First-principles data

Ba4ZrTaRu2O12 (space group R-3m) (+1% biaxial strain in the (0001) plane) was studied in r2SCAN+D3(BJ), where its magnetic moment per atom equals 0.1 μ_B/atom.
Lu<sub>2</sub>FeO<sub>4</sub> (space group No. 139) (on the lattice of La2FeO4) was studied in PBEsol, where its magnetic moment per atom equals 0.4 μ_B/atom.
Mn<sub>4</sub>FePtNi<sub>4</sub> (space group No. 99) (+0.8% biaxial strain in the (001) plane) was studied in r2SCAN, where its magnetic moment per atom equals 2.2 μ_B/atom.
Within PBEsol, ordered MnSe<sub>0.5</sub>Te<sub>0.5</sub> (space group No. 156) (on the lattice of Cd2SeTe) is found to have a magnetic moment per atom of 2.5 μ_B/atom.
MnCo<sub>2</sub>In<sub>3</sub> (space group No. 123) was studied in AM05, where its magnetic moment per atom equals 0.4 μ_B/atom.
Nd<sub>2</sub>AlNO<sub>3</sub> (space group No. 107) was studied in MS-B86bl (remark: doubtful: the cell isn't fully relaxed), where its magnetic moment per atom equals 0.9 μ_B/atom.
Within r2SCAN, A15 Fe (space group No. 223) is found to have a magnetic moment per atom of 2.7 μ_B/atom. In the lab, Fe (α, bcc) shows a saturation moment per atom of 2.2 μB (low temperature).
Mn<sub>2</sub>AlB<sub>2</sub> MAB phase (space group No. 65) was studied in PBEsol+SOC, where its magnetic moment per atom equals 0.1 μ_B/atom.
Within r2SCAN, Co<sub>2</sub>NiIn<sub>3</sub> (space group No. 123) is found to have a magnetic moment per atom of 0.3 μ_B/atom.
Within TASK, hexagonal Laves phase Mn2Co3Ge (space group P63/mmc) is found to have a magnetic moment per atom of 2.2 μ_B/atom.
Within PBEsol, CuCo<sub>3</sub>Au<sub>3</sub>In<sub>3</sub> (space group No. 156) is found to have a magnetic moment per atom of 0.2 μ_B/atom.
Within HSE12s, K<sub>2</sub>VCl<sub>3</sub>F (space group No. 71) (spins alternating (001) planes) is found to have a magnetic moment per atom of 0.0 μ_B/atom.
Gd2TaNbO8 (space group P2) was studied in PBEsol, where its magnetic moment per atom equals 1.2 μ_B/atom.
TaVO<sub>4</sub> (space group No. 31) was studied in r2SCAN, where its magnetic moment per atom equals 0.3 μ_B/atom.
Within LDA+SOC, CaCoSb2 (space group P4/nmm) (at 8 GPa) is found to have a magnetic moment per atom of 0.1 μ_B/atom.
Within PBEsol, CrPt<sub>2</sub>Zn (space group No. 123) is found to have a magnetic moment per atom of 0.0 μ_B/atom.